First-principles data

Within LDA, monoclinic PbGe3Te4 [Cm] (remark: doubtful: it includes the strain energy of another functional's geometry) is found to have an E − E(R3m ordering) of -25.75 meV per atom.
Within MACE-MPA-0 (machine-learned potential), rhombohedral TaTiNbW4Cr [R-3m] (ordered, space group R-3m, 0% unlike pairs) is found to have an E − E(R3m ordering) of 1.970 meV per atom.
triclinic HfTiFe3Sb2 [P1] was studied in HSE06, where its E − E(R3m ordering) equals 24.01 meV per atom.
orthorhombic Be3ZnTe3S [Imm2] (ordered, space group Cm, 42% unlike pairs) was studied in HSE06, where its E − E(R3m ordering) equals 6.647 meV per atom.
monoclinic Rb3NbSe3Te [Cm] (ordered, space group Cm, 53% unlike pairs) was studied in HSE06, where its E − E(R3m ordering) equals -0.001 meV per atom.
Within MACE-MPA-0 (machine-learned potential), rhombohedral Sb3InTe6 [R-3m] (ordered, space group R-3m, 0% unlike pairs) (remark: doubtful: it includes the strain energy of another functional's geometry) is found to have an E − E(R3m ordering) of 1.044 meV per atom.
HgZnSe2 [Cm] (Pm order with 50% unlike pairs) was studied in MS0 (remark: doubtful: it includes the strain energy of another functional's geometry), where its E − E(R3m ordering) equals 0.496 meV per atom.
orthorhombic Mg3HgTeSe3 [Imm2] was studied in HSE06, where its E − E(R3m ordering) equals 2.916 meV per atom.
Within LDA, Au2InSn [Pm] (Pm order with 0% unlike pairs) (remark: doubtful: it includes the strain energy of another functional's geometry) is found to have an E − E(R3m ordering) of 11.80 meV per atom.
monoclinic ZrPtNi3Pd [Cm] (ordered, space group Cm, 33% unlike pairs) was studied in BEEF-vdW (remark: doubtful: it includes the strain energy of another functional's geometry), where its E − E(R3m ordering) equals 7.088 meV per atom.
rhombohedral Bi3SbTe6 [R-3m] (ordered, space group R-3m, 0% unlike pairs) was studied in MACE-MPA-0 (machine-learned potential) (remark: doubtful: it includes the strain energy of another functional's geometry), where its E − E(R3m ordering) equals 0.255 meV per atom.
Within RPA@r2SCAN, Ga3AlN3P [R3m] (Cm order with 50% unlike pairs) is found to have an E − E(R3m ordering) of 0.008 meV per atom.